* KBr3 in Pbca, #61: r2SCAN+rVV10 magnetic moment per atom 0.00 μ_B/atom
* Li4CdP2 in R-3m, #166: r2SCAN+rVV10 mass density 2.54 g/cm^3, energy above the convex hull of competing phases 87 meV atom⁻¹, E_coh 2.73 eV atom⁻¹
* InNbS2 in P-6m2, #187: DFT (PBEsol) intrinsic (phonon-limited) resistivity along the easy transport direction at 300 K 51.02 μΩ cm, ratio of the resistivity along the least conductive direction to that along the most conductive 1.14, resistivity of a square wire of width 8 nm at 300 K 70.8 μΩ cm
* BaTlSn4 in P6/mmm, #191: r2SCAN+rVV10 solar-weighted absorptance of a planar surface 30 %, plasmonic figure of merit −ε′/ε″ at 633 nm 0.39, reflectance at 633 nm 66 %, daylight transmittance at a film thickness of 10 nm 19 %, polarization-dependent reflectance difference (633 nm) 23 points, second-largest principal plasma energy ħω_p as a fraction of the largest 1
* SbOF in R3, #146: r2SCAN+D4 formation enthalpy -1.85 eV atom⁻¹
* LaCuAl4Si2 in P4/mmm, #123: linear response in PBEsol electron-phonon interaction constant λ 0.59
* TlCuThSe3 in Cmcm, #63: r2SCAN+rVV10 min. optical phonon freq. (Γ point) 26 cm-1, maximum phonon frequency ω_max 223 cm-1
* Os2Be in I4/mcm, #140: DFT (PBEsol) magnetic moment per atom 0.00 μ_B/atom
* cubic ScB12: DFT (r2SCAN) rms electron velocity at the Fermi level 9.99 10⁵ m/s
* Li3TlSi in R3m, #160: DFT (r2SCAN) magnetic moment per atom 0.00 μ_B/atom
* HfMoSb4 in Cm, #8: PBEsol, quasi-harmonic to first order average linear thermal expansion coefficient at 300 K (PBEsol) 8.8 ×10⁻⁶ K⁻¹, average linear thermal expansion coefficient from 300 to 1000 K calculated with PBEsol 9.1 ×10⁻⁶ K⁻¹, PBEsol Grüneisen parameter γ at 300 K 1.46
* WO3 in R3c, #161: r2SCAN+U, of the electrons alone refractive index 2.290, refractive index anisotropy (Δn) 0.120; vs lab value: WO3 (P21/c): refractive index = 2.5 (single crystal, 298 K, mean of principal indices, modified Chaulnes method), size of the birefringence = 0.42 (single crystal, 298 K, maximum birefringence, modified Chaulnes method)
* Si(NH2)F3 in C222_1, #20: r2SCAN+rVV10 V/N 8.0 Å³/atom
* YMg5Pt in P4/mmm, #123: DFT (PBEsol) V/N 22.4 Å³/atom
* KMnOBr2 in P4/mbm, #127: r2SCAN+rVV10 magnetic moment per atom 0.00 μ_B/atom
* HgBeCl3 in P-1, #2: r2SCAN+rVV10 V/N 23.4 Å³/atom
* ThTe in Pm-3m, wavelength: 633, thickness: 10: r2SCAN+rVV10, from the optical spectrum free-carrier plasma frequency ωp 4.38 eV
* BaBeAlI7 in P21: hybrid DFT (HSE06) theoretical band gap 3.71 eV
* Ir4CuB2 in C2/m: DFT (r2SCAN) mass density 16.93 g/cm^3, E_coh 6.52 eV atom⁻¹, electronic DOS g(EF) 0.497 per eV per atom
* TiVOs2 in Fm-3m, #225: DFT (PBE) theoretical band gap 0.00 eV
* Na5Sb2 in R-3m, #166: DFT (r2SCAN) formation enthalpy -0.49 eV atom⁻¹
* Tl2AsF5 in Fmm2, #42: DD-RSH-CAM with spin-orbit coupling theoretical Eg^dir − Eg (DD-RSH-CAM) 0.40 eV
* CsBeBr3 in Immm, #71: r2SCAN+rVV10 formation enthalpy -1.58 eV atom⁻¹
* TiGeO4 in I-4, #82: DFT (r2SCAN) mass density 2.49 g/cm^3, energy above the convex hull of competing phases 112 meV atom⁻¹, E_coh 5.78 eV atom⁻¹